DFT results

Compound & Symmetry & Theory & Result \\
\hline
Ba3Ga2ZrO8 & P-3m1 & r2SCAN shifted to the HSE06 gap & refractive index perpendicular to the c axis at 589 nm 1.92; refractive index at 589 nm for light polarized along c 1.99 \\
Sr2Ag3GaAl4 & P-4m2 & r²SCAN & plasma energy 5.13 eV; rms Fermi velocity ⟨v_F²⟩^(1/2) 7.19 ×10⁵ m/s; interconnect figure of merit ρλ 13.8 ×10⁻¹⁶ Ω m²; lowest plasma frequency ω$_p$ 3.91 eV; highest plasma frequency ω$_p$ in any direction 5.65 eV; product of resistivity and electron mean free path along the most favourable axis 11.3 ×10⁻¹⁶ Ω m² \\
CrS$_2$ (chromium disulfide) & R3m & r2SCAN+rVV10 & bulk modulus divided by modulus of rigidity 1.37; longitudinal wave speed c$_L$ 4.62 km/s; shear sound velocity 2.81 km/s; Debye velocity 3.11 km/s; Debye temperature T$_D$ 361 K; glass limit of κ$_{lat}$ 0.87 W/(m K) \\
BaRuZnGa2 & P4/mmm & r²SCAN & volume 22.9 Å3/atom \\
RbAgThSe$_3$ & Cmcm & r2SCAN+rVV10 & electron DOS effective mass 1.2 mₑ; CB effective density of states at 300 K 3.4e+19 cm⁻³; splitting between the lowest and second-lowest conduction bands 0.00 eV; hole mass 0.99 mₑ; m$_{dh}$* 1.6 mₑ; effective valence band density of states (300 K) 5e+19 cm⁻³ \\
Cs$_2$RbPaSe$_4$ & P2/m & r2SCAN+rVV10 & energy above hull (E$_{hull}$) 0.0 meV per atom; E$_{coh}$ 4.07 eV per atom; mass per unit volume 5.05 g/cm³; energy of formation including the spin-orbit interaction -1.571 eV per atom \\
TiFePt2 & I4/mmm & r²SCAN & Ti-site μ$_{spin}$ magnitude (incl. SOC) 0.44 μ_B; Fe-site μ$_{spin}$ magnitude (incl. SOC) 3.03 μ_B; Pt-site μ$_{spin}$ magnitude (incl. SOC) 0.16 μ_B; total spin magnetization with SOC 2.67 μB per formula unit \\
Ti2Pt3Al & Cmmm & r²SCAN & (ρλ)_max (worst transport axis) 21.2 ×10⁻¹⁶ Ω m²; spin polarisation of the current 23 % \\
LaZrNbN3 & P21/m & r²SCAN & density of states at the Fermi level 0.32 per eV per atom \\
TlCdGeBr5 & C2/c & r2SCAN+rVV10 & average atomic basin volume of thallium from Bader analysis 33.4 Å3; average atomic basin volume of cadmium from Bader analysis 21.3 Å3; average atomic basin volume of germanium from Bader analysis 17.8 Å3; average atomic basin volume of bromine from Bader analysis 38.1 Å3 \\
Ni$_2$Rh$_9$Cu & P4/mmm & r²SCAN & saturation magnetization 0.52 T; spin polarization at the Fermi level -37 % \\
Y$_3$Rh$_4$Sn & R-3m & r²SCAN & electronic density of states N(E$_F$) with SO coupling 0.74 per eV per atom \\